Computed values

We ran DFT (LDA) on rock-salt PbTe (space group Fm-3m) and found that its GH is 29.79 GPa, its Hill Young's modulus EH is 74.39 GPa, its elastic stiffness c11 is 139.1 GPa, its elastic stiffness c12 is 4.46 GPa and its elastic stiffness c44 is 16.02 GPa. Measurements on PbTe (Fm-3m) find a shear modulus of 22.6 GPa, a Young's modulus of 54.1 GPa (300 K, from measured sound speeds, ultrasonic pulse-echo), a C11 of 104 GPa (ultrasound velocity), a C12 of 7.7 GPa (single crystal, 298 K, adiabatic) and a C44 of 13.43 GPa (single crystal, 303.2 K).

We ran PET-MAD-S 1.6 (machine-learned potential) on ordered Sc0.5In0.5N (space group P4/mmm, No. 123) and found that its GH is 125.2 GPa, its Hill Young's modulus EH is 309.6 GPa, its elastic stiffness c11 is 391.2 GPa, its elastic stiffness c12 is 75.20 GPa, its elastic stiffness c13 is 125.2 GPa and its elastic stiffness c33 is 324.6 GPa.

We ran DFT-PBEsol on ordered In0.5Al0.5N (space group R-3m, No. 166) (lattice fixed to that of ScAlN2) and found that its GH is 167.4 GPa, its Hill Young's modulus EH is 419.7 GPa, its elastic stiffness c11 is 500.6 GPa, its elastic stiffness c12 is 173.7 GPa and its elastic stiffness c13 is 164.4 GPa.

We ran PET-MAD-S 1.6 (machine-learned potential) on WVC2 (space group Pmm2, No. 25) and found that its GH is 228.1 GPa, its Hill Young's modulus EH is 536.1 GPa, its Poisson's ratio (Voigt–Reuss–Hill average) is 0.175, its polycrystalline longitudinal sound velocity is 7.290 km/s, its transverse wave speed cT in a polycrystalline solid is 4.575 km/s and its Debye temperature derived from elastic moduli is 699.5 K.

When AuI (space group F-43m) is calculated with DFT-PBEsol, the GH is 6.73 GPa, the Hill Young's modulus EH is 19.25 GPa, the elastic stiffness c11 is 51.82 GPa, the elastic stiffness c12 is 44.09 GPa, the elastic stiffness c44 is 9.74 GPa and the Poisson's ratio (Voigt–Reuss–Hill average) is 0.431.

We ran PET-OMAD-S (machine-learned potential) on Rb3AgBr4 (space group Pm-3m, No. 221) and found that its GH is 8.30 GPa, its Hill Young's modulus EH is 22.08 GPa, its highest Γ-point phonon frequency of the simulation cell is 124.3 cm^-1, its Poisson's ratio (Voigt–Reuss–Hill average) is 0.330, its polycrystalline longitudinal sound velocity is 2.853 km/s and its transverse wave speed cT in a polycrystalline solid is 1.438 km/s.

We ran DFT-PBEsol on rock-salt rubidium chloride (2 GPa) and found that its GH is 9.54 GPa, its Hill Young's modulus EH is 25.53 GPa, its elastic stiffness c11 is 63.41 GPa, its elastic stiffness c12 is 7.74 GPa and its elastic stiffness c44 is 3.73 GPa. In the lab, RbCl (Fm-3m) at ambient pressure shows a shear modulus of 7.8 GPa. In the lab, RbCl (NaCl type, Fm-3m) at ambient pressure shows a C12 of 6.49 GPa (single crystal, 4.2 K). In the lab, RbCl (cubic, Fm-3m) at ambient pressure shows a Young's modulus of 21 GPa (polycrystal, 293 K) and a C11 of 36.24 GPa (single crystal, 300 K). In the lab, RbCl (rock salt, Fm-3m) at ambient pressure shows a C44 of 4.7 GPa (single crystal).

We ran DFT-PBEsol on In2AlP3 (space group I-4m2, No. 119) and found that its GH is 35.90 GPa, its Hill Young's modulus EH is 92.53 GPa, its elastic stiffness c11 is 129.6 GPa, its elastic stiffness c12 is 33.77 GPa and its elastic stiffness c13 is 57.18 GPa.

When ordered Rb0.75Na0.25Br (space group Pm-3m, No. 221) is calculated with PET-OMAD-S (machine-learned potential), the GH is 7.77 GPa, the Hill Young's modulus EH is 19.94 GPa, the highest Γ-point phonon frequency of the simulation cell is 106.0 cm^-1, the Poisson's ratio (Voigt–Reuss–Hill average) is 0.282, the polycrystalline longitudinal sound velocity is 2.777 km/s and the transverse wave speed cT in a polycrystalline solid is 1.530 km/s.

We ran DFT-PBE on rock-salt potassium hydride and found that its GH is 10.61 GPa, its Hill Young's modulus EH is 25.36 GPa, its elastic stiffness c11 is 28.56 GPa, its elastic stiffness c12 is 6.47 GPa, its elastic stiffness c44 is 10.33 GPa and its Poisson's ratio (Voigt–Reuss–Hill average) is 0.195.

We ran DFT-PBEsol on ordered Cs1.5Rb0.5PdC2 (space group Cm, No. 8) and found that its GH is 13.34 GPa, its Hill Young's modulus EH is 35.29 GPa, its highest Γ-point phonon frequency of the simulation cell is 1826 cm^-1, its ΔH_mix relative to Rb2PdC2 (P-3m1) and Cs2PdC2 (P-3m1) is 2.794 meV/atom, its Poisson's ratio (Voigt–Reuss–Hill average) is 0.323 and its polycrystalline longitudinal sound velocity is 3.382 km/s.

We ran PET-OMAD-S (machine-learned potential) on RhNiAl2 (space group P4/mmm, No. 123) and found that its GH is 72.31 GPa, its Hill Young's modulus EH is 190.4 GPa, its elastic stiffness c11 is 245.1 GPa, its elastic stiffness c12 is 119.5 GPa, its elastic stiffness c13 is 155.9 GPa and its elastic stiffness c33 is 202.2 GPa.

When InAl2N3 (space group I-4m2, No. 119) is calculated with DFT-PBEsol, the GH is 87.69 GPa, the Hill Young's modulus EH is 225.9 GPa, the elastic stiffness c11 is 329.8 GPa, the elastic stiffness c12 is 61.16 GPa and the elastic stiffness c13 is 146.1 GPa.

When SnSi3 (space group P-4m2) is calculated with PET-OMAD-S (machine-learned potential), the GH is 35.34 GPa, the Hill Young's modulus EH is 90.98 GPa, the elastic stiffness c11 is 127.2 GPa, the elastic stiffness c12 is 34.51 GPa, the elastic stiffness c13 is 53.36 GPa and the elastic stiffness c33 is 104.6 GPa.

When ordered Ga0.5Al0.5P0.5Sb0.5 (space group P3m1, No. 156) is calculated with DFT-PBEsol, the GH is 36.73 GPa, the Hill Young's modulus EH is 92.97 GPa, the elastic stiffness c11 is 122.0 GPa, the elastic stiffness c12 is 43.85 GPa and the elastic stiffness c13 is 30.94 GPa.

We ran DFT-PBEsol on ferroelectric lithium tantalate and found that its GH is 91.36 GPa, its Hill Young's modulus EH is 222.6 GPa, its elastic stiffness c11 is 236.0 GPa, its elastic stiffness c12 is 51.83 GPa, its elastic stiffness c13 is 86.19 GPa and its elastic stiffness c33 is 275.7 GPa. When it is measured, the shear modulus is 92.02 GPa (trigonal, 298 K, Hill average of measured adiabatic single-crystal elastic constants), the Young's modulus is 200 GPa (approximate value), the C11 is 233 GPa (298 K), the C12 is 47 GPa (single crystal, 298 K, constant field), the C13 is 79 GPa and the C33 is 271 GPa (single crystal, 298 K, constant field).

When ordered Mg0.5Zn0.5O (space group P3m1, No. 156) (biaxially strained by +1.5% in the (0001) plane) is calculated with DFT-PBEsol, the GH is 41.15 GPa, the Hill Young's modulus EH is 111.0 GPa, the elastic stiffness c11 is 193.2 GPa, the elastic stiffness c12 is 107.7 GPa and the elastic stiffness c13 is 98.17 GPa.

When HfZr2N3 (space group I4/mmm, No. 139) is calculated with PET-OMAD-S (machine-learned potential), the GH is 144.1 GPa, the Hill Young's modulus EH is 363.5 GPa, the elastic stiffness c11 is 432.8 GPa, the elastic stiffness c12 is 221.2 GPa, the elastic stiffness c13 is 108.9 GPa and the elastic stiffness c33 is 541.9 GPa.

When O3-NaRhO2 (space group R-3m, No. 166) is calculated with DFT-PBEsol, the GH is 70.25 GPa, the Hill Young's modulus EH is 178.5 GPa, the elastic stiffness c11 is 282.5 GPa, the elastic stiffness c12 is 92.33 GPa and the elastic stiffness c13 is 75.19 GPa.

When chalcopyrite lithium indium telluride is calculated with DFT-PBEsol, the GH is 10.33 GPa, the Hill Young's modulus EH is 27.37 GPa, the elastic stiffness c11 is 33.36 GPa, the elastic stiffness c12 is 19.94 GPa, the elastic stiffness c13 is 22.85 GPa and the elastic stiffness c33 is 38.34 GPa.

When AlBAs2 (space group P3m1, No. 156) is calculated with DFT-PBEsol, the GH is 59.57 GPa, the Hill Young's modulus EH is 146.6 GPa, the elastic stiffness c11 is 168.6 GPa, the elastic stiffness c12 is 44.30 GPa and the elastic stiffness c13 is 38.69 GPa.

When Nb7Au (space group Im-3m) is calculated with GFN1-xTB (tight binding), the GH is 49.17 GPa, the Hill Young's modulus EH is 130.1 GPa, the elastic stiffness c11 is 152.6 GPa, the elastic stiffness c12 is 107.7 GPa, the elastic stiffness c44 is 82.54 GPa and the highest Γ-point phonon frequency of the simulation cell is 207.8 cm^-1.

We ran PET-OMAD-S (machine-learned potential) on MoAs (space group I41md) and found that its GH is 68.77 GPa, its Hill Young's modulus EH is 184.0 GPa, its elastic stiffness c11 is 270.8 GPa, its elastic stiffness c12 is 178.4 GPa, its elastic stiffness c13 is 144.9 GPa and its elastic stiffness c33 is 236.5 GPa.

When zinc-blende Si0.5Ge0.5 is calculated with DFT-PBEsol, the GH is 57.37 GPa, the Hill Young's modulus EH is 139.4 GPa, the highest Γ-point phonon frequency of the simulation cell is 407.2 cm^-1, the alloy formation energy referenced to the Fd-3m phases of germanium and silicon is 16.93 meV/atom, the Poisson's ratio (Voigt–Reuss–Hill average) is 0.215 and the polycrystalline longitudinal sound velocity is 6.334 km/s.